{"formula": "TiW2N3", "sg": "No. 190", "xc": "r2SCAN", "atomic volume [Å3/atom]": 9.9}
{"formula": "LiZn4AuSi4F30", "sg": "No. 1", "xc": "r²SCAN+rVV10", "atomic volume [Å3/atom]": 10.9}
{"formula": "Pb2NiF6", "sg": "No. 139", "xc": "r²SCAN+U+rVV10", "total magnetic moment per atom [μB/atom]": 0.00}
{"formula": "TiNb3WOsB4", "sg": "Pm", "xc": "r2SCAN", "shear modulus G [GPa]": 192, "E [GPa]": 470}
{"formula": "ZnAl6As4S4", "sg": "I-4m2", "xc": "r²SCAN+rVV10", "formation energy from the elements [eV per atom]": -0.85}
{"formula": "Mg2RhGa", "sg": "Fm-3m", "case": "(331) surface", "xc": "r²SCAN+rVV10", "surface energy σ [J/m²]": 0.99}
{"formula": "Zn2Sn2As3N", "sg": "No. 5", "xc": "r2SCAN", "atomic volume [Å3/atom]": 21.7}
{"formula": "Zr2AgH3", "sg": "P4/nmm", "case": "(103) surface", "xc": "r2SCAN", "surface energy σ [J/m²]": 1.40}